Task: estimate the r2SCAN result for Ti in hcp Ru at the symmetric tilt grain boundary with boundary plane (10-12) and rotation axis [1-210] (A = 0.69 nm² per solute) (remark: not checked against measurements).
Answer: segregation energy to the free surface, referenced to a substitutional solute in bulk Ru, without solute migration to another surface site after cleavage (negative favours segregation) -0.45 eV

Task: estimate the r2SCAN result for W segregant at the N-terminated Ru(0001)/TiN(111) coincidence interface (A = 1.01 nm² per solute, coincidence lattice of 16:13 surface meshes, azimuthal rotation 13.9°, TiN strained by 0.3% and 0.3%) (remark: not checked against measurements; an idealized interface, with no sites tried inside the TiN).
Answer: solute free-surface segregation energy, Ru fracture surface vs bulk Ru substitutional site (negative if favourable) -0.43 eV

Task: estimate the r2SCAN result for molybdenum at the coincidence interface joining Ru(0001) to bcc Ta(110) (one impurity atom per 0.76 nm², near-coincidence match of 6:5 surface cells, in-plane rotation 19.5°, misfit accommodated by straining the tantalum 0.2% and -1.8%) (remark: not checked against measurements; an idealized interface, with no sites tried inside the Ta; the conductor would break within itself first).
Answer: surface segregation energy of the solute at the Ta fracture surface relative to a substitutional site in bulk Ru (negative = favorable) 1.39 eV

Q: What does r2SCAN give for P at the coincidence interface between Ru(0001) and β-Si<sub>3</sub>N<sub>4</sub>(0001) (A = 1.58 nm² per solute, coincidence lattice of 25:3 surface meshes, azimuthal rotation 30°, Si<sub>3</sub>N<sub>4</sub> strained by 2.6% and 2.6%) (remark: not checked against measurements; an idealized interface, with no sites tried inside the Si3N4)?
A: The solute free-surface segregation energy, Ru fracture surface vs bulk Ru substitutional site (negative if favourable) is -2.60 eV.

Q: What does r2SCAN give for manganese at the coincidence-lattice interface between Ru(0001) and the Ta-terminated (0001) face of WC-type TaN (A = 1.01 nm² per solute, coincidence lattice of 16:13 surface meshes, azimuthal rotation 13.9°, TaN strained by 2.2% and 2.2%) (remark: not checked against measurements; an idealized interface, with no sites tried inside the TaN; the host has moments that may be an artifact; the conductor would break within itself first)?
A: The solute free-surface segregation energy, Ru fracture surface vs bulk Ru substitutional site (negative if favourable) is -0.71 eV.

Q: What does r2SCAN give for W at the coincidence boundary between Ru (0001) and hexagonal wurtzite AlN (000-1) terminated by N (A = 0.76 nm² per solute, coincidence lattice of 4:3 surface meshes, azimuthal rotation 30°, AlN strained by 0.5% and 0.5%) (remark: not checked against measurements; an idealized interface, with no sites tried inside the AlN)?
A: The solute free-surface segregation energy, Ru fracture surface vs bulk Ru substitutional site (negative if favourable) is -0.35 eV.

Task: estimate the r2SCAN result for Si at the coincidence interface of Ru(0001) with Si-terminated 3C-SiC(111) (A = 0.76 nm² per solute, coincidence lattice of 4:3 surface meshes, azimuthal rotation 30°, SiC strained by 1.4% and 1.4%) (remark: not checked against measurements; an idealized interface, with no sites tried inside the SiC; includes a transfer of charge that parted faces wouldn't have).
Answer: ΔE<sub>seg</sub> (free surface) for a solute moving from a bulk Ru substitutional site onto the SiC fracture surface, negative if bound -0.43 eV